Simulation summary

r2SCAN+rVV10 gives the reaction Al* + 3 F* + 2 NH3(g) → Al vacancy + AlF(NH2)2(g) + 2 HF(g) at a top Al atom (originally bonded to 6 F) on (011̄2) surface of α-AlF₃ at its hexacoordinate site (1.92 nm^2 surface supercell) (remark: this method missed its lab check on which materials etch) an overall energy of reaction per atom etched of 7.65 eV.
rev-vdW-DF2//r2SCAN+rVV10 gives the etch reaction MnCl2(s) + NMe3(g) → MnCl2(NMe3)(g) of solid MnCl₂ (R-3m) (remark: only r2SCAN+rVV10 has a lab check's verdict) an overall energy of reaction per atom etched of 0.82 eV.
ωB97M-V//r2SCAN+rVV10 gives the etch reaction ZnCl2(s) + 2 PEt3(g) → ZnCl2(PEt3)2(g) of solid ZnCl₂ (Pna21) (remark: only r2SCAN+rVV10 has a lab check's verdict) an overall energy of reaction per atom etched of -0.71 eV.
RPBE//r2SCAN+rVV10 predicts that the reaction In* + 3 F* + Htfac(g) → In vacancy + InF2(tfac)(g) + HF(g) (tfac = trifluoroacetylacetonate) at a top In atom (originally bonded to 6 F) on InF3(01-12) (1.17 nm² cell) (remark: r2SCAN+rVV10 missed its lab check on which materials etch) has an overall energy of reaction per atom etched of 2.82 eV.